r²SCAN gives a Ga atom (bonded to 4 O; 2.98 Å from the defect) at an O vacancy holding two H (charge +2; as one H on metal and a hydroxyl; the missing O was bonded to 1 Ga and 3 Zn; nearest metals Ga at 1.8 Å, Zn at 2.1 Å, Zn at 2.3 Å, Zn at 2.8 Å and Zn at 3.3 Å) in amorphous InGaZnO_x (In/Ga/Zn molar ratio 1/3/6) (remark: not checked against measurements; a learned potential made the glass; the structure isn't a minimum in HSE06; without the cell's charged background, about 0.2 eV higher per unit of positive charge; with the core hole its sign may differ) an initial-state Ga 1s binding energy relative to the average for gallium in the defect-free film of -0.27 eV and an initial-state contribution to the Ga 1s binding energy shift, referenced to the same atom with no defect present of 0.04 eV. scalar-relativistic LDA predicts that an isolated system of one neutral germanium atom and one neutral rhodium atom (lowest electronic state found, relative to the separate atoms) (remark: not checked against measurements) has an interaction energy ΔE_int at 1.3 Å of 32.39 eV, an interaction energy ΔE_int at 1.4 Å of 17.48 eV, an interaction energy ΔE_int at 1.5 Å of 8.120 eV, an interaction energy ΔE_int at 1.6 Å of 2.262 eV, an interaction energy ΔE_int at 1.8 Å of -3.505 eV and an interaction energy ΔE_int at 2 Å of -5.286 eV. HISS predicts that a Mo interstitial defect in monoclinic HfO2 (P21/c) (net spin 1 μB at charge -1 and 0 μB at charge -2) (remark: this method missed its lab check) has an ε(1−/2−) − E_v of 6.15 eV and an E_c − ε(1−/2−) of 0.43 eV. LAK on r²SCAN geometries gives a Zn atom (bonded to 4 O; 3.93 Å from the defect) at an O vacancy holding one H (charge -1; as H on metal; the missing O was bonded to 4 Zn; nearest metals Zn at 1.5 Å, Zn at 1.7 Å, In at 2.1 Å, Zn at 2.7 Å and Zn at 3.3 Å) in amorphous InGaZnO_x (In/Ga/Zn molar ratio 1/1/4) (remark: such values missed their lab check; a learned potential made the glass; it may ionize in a larger cell; metals trap two of the electrons, and in HSE06 such forms are almost never as stable as charge +1) a ⁶⁷Zn quadrupole coupling constant (C_Q) of 17.1 MHz. r²SCAN-D4//PBE0-D3(BJ) gives the gas-phase reaction Sr(Me-amd)2 + H2O → Sr(OH)(Me-amd) + HMe-amd (Me-amd: N,N'-dimethylacetamidinato) (remark: not checked against measurements; the saddle lies below the separated products; the reactants first form a complex; the barrier from the reactants' complex may be much higher) a ΔH^‡ at 298 K for one step, referenced to isolated reactants of -80.9 kJ/mol. RPBE//r²SCAN+rVV10 gives the reaction HF(g) → HF(surface, split or whole) on hydroxylated rutile SnO2(110), with 4.7 terminal OH and 4.7 bridging OH per nm², after adsorbing 4.7 HF per nm² (1.29 nm² cell) (remark: not checked against measurements; sensitive to the slab's thickness) a mean energy change of the reaction on going from zero to this coverage of -0.77 eV and an avg. reaction energy, initial coverage 3.1 nm⁻², final coverage as stated of -0.88 eV. PBE0-D3(BJ)//ωB97X-D3(BJ) predicts that the unimolecular gas-phase decomposition of GeH2(NH2)2 to GeH2(NH2) + NH2 (remark: not checked against measurements) has a D_0 of 3.45 eV. RPBE//rev-vdW-DF2 gives the reaction Rh(hfac)(CO)2* + H* → Rh(CO)2* + Hhfac* on Rh(111) (Hhfac: hexafluoroacetylacetone (enol), hfac: hexafluoroacetylacetonate) (remark: this method puts whole depositions too far uphill) a reaction energy for separately adsorbed reactants and products of 0.12 eV. optB88-vdW//r²SCAN+rVV10 gives aniline adsorbed on wurtzite CoO(0001) with 5.7 bridging OH per nm² (a model of cobalt's native oxide) (1.40 nm² cell) (remark: not checked against measurements; includes a rearrangement of the surface; this method nearly closes the oxide's gap) an E_ads of the molecule (negative = bound) of -1.58 eV. r²SCAN-D4//ωB97X-D3(BJ) predicts that the gas-phase dissociative electron attachment e⁻ + RhCp(CO)(NMe3) → RhCp(NMe3)⁻ + CO (remark: not checked against measurements; the double hybrid and the other functionals disagree; a ground state's spin is unsure) has a thermochemical reaction threshold ΔE(0 K) of 2.46 eV. r²SCAN on r²SCAN+rVV10 geometries gives a Hf atom (in C11H13Hf; bonded to 11 C, and to Cl of the surface) of reacted HfCp2Me2 (split into C11H13ClHf (with Cl from the slab, with no bond to the surface) and CH3 (on Si)) on Si(100)-(2×1):Cl with Cl–Si–Si–Cl dimers (coverage 0.85 per nm²) (remark: other products may be lower) a Hf Bader charge (ground state) of 2.14 e, a Bader atomic charge q(Hf) in the core-hole final state, hole charge counted of 2.02 e and an extra electrons in the adsorbate's Bader volumes with the core hole relative to the ground state (overestimate of charge transfer) of 0.23. LDA on r²SCAN+rVV10 geometries predicts that Gd in place of Hf paired with a vacancy of O at the 180° domain wall on (010) in polar orthorhombic (Pca21) HfO2 (with the tetragonal pattern kept and the polar layers in register, charge +1, defect at (0, 0, 0) and (0.25, -0.25, -0.25) of the non-polar parent's cell, 3-fold O site, one defect per 53 Å² of wall, wall moving with oxygen staying in its cation tetrahedron) (remark: not checked against measurements) has a domain-wall propagation barrier in the absence of the defect, at equal wall area of 0.191 eV.